Calculated properties

Task: estimate the HSE06 result for the (10-10) trigonal NbMoCo4 surface (space group P-3m1) (slab thickness = 12.1 Å).
Answer: theoretical electronic band gap 0.00 eV

Task: estimate the r2SCAN+rVV10 result for Zn_Al in tetragonal ScFe2Al4 (space group I4/mmm) (1 out of 16) (remark: doubtful: it includes the strain energy of another functional's geometry).
Answer: ΔE_sub 0.22 eV

Task: estimate the HSE06 result for the (100) orthorhombic V5Cr surface (space group Cmmm) (slab thickness = 10.4 Å) (remark: doubtful: it includes the strain energy of another functional's geometry).
Answer: γ_surf 2.90 J/m²

Q: What does HSEsol give for the (101) tetragonal Lu2BiO2 surface (space group I4/mmm) (slab thickness = 3.6 Å) (remark: doubtful: it includes the strain energy of another functional's geometry)?
A: The γ_surf is 0.96 J/m².

Q: What does r²SCAN give for a neutral Mo-on-Hf antisite in HfZrMoIr (space group F-43m) (32-atom cell, from the pure elements)?
A: The defect formation energy is 0.70 eV.

Q: What does PBEsol give for Ga substituting for In (site 3 of 3) in Ca2In8Sn (space group Cmmm) (1 in 24)?
A: The DOS within ~0.4 eV of E_F is 0.487 states/eV per atom.

Q: What does PBEsol give for Ag_Pd in hexagonal BaPd2Cu3 (space group P6/mmm) (1 out of 12)?
A: The DOS within ~0.4 eV of E_F is 0.298 states/eV per atom.

Task: estimate the r²SCAN result for neutral Vac_Zn (site 1 of 2) in tetragonal HfTiIr4Zn2 (space group P4/mmm) (32-atom simulation cell).
Answer: average nearest-neighbor outward relaxation at the defect site -0.039 Å and largest host-atom relaxation distance 0.039 Å